r2SCAN+rVV10 run on rearranged surface-fluorinated m-HfO2(-111) slab bearing F, with a further 2 F substituted for each of 4.6 O atoms per nm², reaction O(surface) + F2(g) → 2 F(surface) + 1/2 O2(g), periodic surface cell, 1.31 nm² in area (remark: not checked against measurements; a rebuilt layer, which a real surface needn't reach) finished: average reaction energy from zero to this coverage = -4.50 eV
HSE06//r2SCAN+rVV10 run on initially bare Si0.5Ge0.5(100), with buckled dimers (p(2×2)), after adsorbing 8.2 Br per nm², reaction Br(g) → Br(surface), periodic surface cell, 1.23 nm² in area (remark: r2SCAN+rVV10 missed its lab check on metals; a rebuilt layer, which a real surface needn't reach; one random arrangement of the alloy) finished: average reaction energy from zero to this coverage = -2.80 eV
RPBE//r2SCAN+rVV10 run on restructured pre-fluorinated monoclinic ZrO2(-111) carrying F, following adsorption of 6.0 HF molecules per nm², reaction HF(g) → HF(surface, split or whole), periodic surface cell, 1.33 nm² in area (remark: not checked against measurements; a rebuilt layer, which a real surface needn't reach) finished: average reaction energy from zero to this coverage = -0.74 eV, coverage-averaged reaction energy, 4.5 nm⁻² → this coverage = -0.84 eV
HSE06//r2SCAN+rVV10 run on initially bare Si(100), with buckled dimers (p(2×2)), after adsorbing 3.4 H per nm², reaction 1/2 H2(g) → H(surface), 1.18 nm² cell (remark: r2SCAN+rVV10 missed its lab check on metals) finished: average reaction energy from zero to this coverage = -1.07 eV, coverage-averaged reaction energy, 1.7 nm⁻² → this coverage = -1.09 eV
r2SCAN+rVV10 run on initially bare Rh(100), after adsorbing 0.9 O per nm², reaction O(g) → O(surface), 1.15 nm² cell (remark: this method missed its lab check; its electronic state is in doubt) finished: average reaction energy from zero to this coverage = -5.16 eV
RPBE//r2SCAN+rVV10 run on initially clean α-MoO3(010) surface with 1.5 O atoms per nm² each replaced by 2 F, reaction O(surface) + F2(g) → 2 F(surface) + 1/2 O2(g), periodic surface cell, 1.29 nm² in area (remark: not checked against measurements; the slab may be too thin) finished: average reaction energy from zero to this coverage = -3.13 eV
HSE06//r2SCAN+rVV10 run on initially adsorbate-free (10-10) face of β-Si3N4 following replacement of nitrogen by oxygen (2 N out and 3 O in per event, 4.5 events/nm²), reaction 2 N(surface) + 3/2 O2(g) → 3 O(surface) + N2(g), periodic surface cell, 1.32 nm² in area (remark: not checked against measurements; a rebuilt layer, which a real surface needn't reach; the slab may be too thin) finished: average reaction energy from zero to this coverage = -12.00 eV
HSE06//r2SCAN+rVV10 run on initially bare bixbyite-type In2O3(111) after O → 2 Cl exchange at 6.8 O sites per nm², reaction O(surface) + 2 HCl(g) → 2 Cl(surface) + H2O(g), periodic surface cell, 1.78 nm² in area (remark: not checked against measurements; a rebuilt layer, which a real surface needn't reach) finished: average reaction energy from zero to this coverage = -1.47 eV, coverage-averaged reaction energy, 5.1 nm⁻² → this coverage = -0.91 eV